Task: estimate the DFT (PBEsol) result for HfTiGe2 (Amm2).
Answer: density of states within about 0.2 eV of the Fermi level 0.446 states/eV per atom and mean Fermi velocity 4.098 10⁵ m/s

Q: What does DFT-LDA give for VSnS$_{2}$Se$_{2}$ (P3m1, no. 156) (-0.8% biaxial strain in the (0001) plane)?
A: The density of states within about 0.2 eV of the Fermi level is 0.393 states/eV per atom, the spin polarisation near the Fermi level is 54.49 %, the largest spin moment on one atom is 1.047 μB, the energy relative to the unstrained cell is 0.895 meV/atom and the mean in-plane stress, positive in tension is -0.997 GPa.

Task: estimate the r²SCANh result for TiO2 (P6222) (at 6 GPa).
Answer: calculated band gap 4.98 eV
As measured, TiO2 (phase not stated) at ambient pressure has a band gap of 3.05 eV (above 800 K).

Q: What does DFT (PBEsol) give for a sheet of ordered MoSe$_{0.5}$S$_{1.5}$ (-2.4% uniaxial strain along a shortest lattice vector) (remark: doubtful)?
A: The mean electron mass is 0.66 electron masses.

Q: What does DFT (PBE) give for Pb$_{3}$ZrTi$_{2}$O$_{9}$ (Pm, no. 6) (+0.8% biaxial strain in the (010) plane) (remark: doubtful)?
A: The mean electron mass is 1.22 electron masses.

Q: What does PBE+D3(BJ) give for Al4Te2SeS (P3m1) (+2% uniaxial strain along [1-100], other dimensions held)?
A: The mean electron mass is 0.43 electron masses.

Task: estimate the GLLB-SC result for chalcopyrite MgSiN2 (I-42d).
Answer: calculated band gap 6.51 eV
When MgSiN2 (Pna21) is measured, the band gap is 5.6 eV (X-ray emission and absorption).

Task: estimate the GFN1-xTB (tight binding) result for ordered AlP$_{0.4}$As$_{0.6}$ (R3m, no. 160) (+1% biaxial strain in the (0001) plane).
Answer: volume 21.8 Å³ per atom

Task: estimate the SevenNet-l3i5 (machine-learned potential) result for Na2TaNbO6 (Pmm2).
Answer: volume 12.9 Å³ per atom

Q: What does DFT (PBEsol) give for SnGe$_{2}$O$_{6}$ (C2, no. 5) (-2% biaxial strain in the (010) plane)?
A: The energy relative to the unstrained cell is 3.126 meV/atom and the mean in-plane stress, positive in tension is -1.548 GPa.

Q: What does DFT (PBEsol) give for a sheet of ordered MoS$_{0.5}$Se$_{1.5}$ (-0.8% biaxial strain in its plane)?
A: The calculated smallest direct gap is 1.602 eV.

Task: estimate the GLLB-SC result for a sheet of ZrSSe (+1.6% biaxial strain in its plane).
Answer: hole mass (harmonic mean over directions) 0.266 m_e

Q: What does Stillinger-Weber (force field) give for CdHg$_{4}$ZnSe$_{6}$ (Cm, no. 8) (remark: without LO-TO splitting)?
A: The top optical phonon is 293 cm⁻¹.

Task: estimate the PET-MAD-S 1.6 (machine-learned potential) result for Pb$_{3}$Zn$_{2}$SeTe$_{4}$ (C2/m, no. 12) (-0.8% uniaxial strain along [100]).
Answer: energy relative to the unstrained cell 0.109 meV/atom and uniaxial stress, positive in tension -0.134 GPa

Q: What does DFT-LDA give for K$_{2}$NiAs$_{2}$ (Cmcm, no. 63) (+2.4% biaxial strain in the (100) plane) (remark: doubtful: the gap is so narrow that the bands may be inverted)?
A: The hole mass (harmonic mean over directions) is 1.931 m_e.

Task: estimate the PBEsol+D3(BJ) result for elpasolite Cs$_{2}$LiLaCl$_{6}$ (at 2 GPa) (remark: without LO-TO splitting).
Answer: top optical phonon 345 cm⁻¹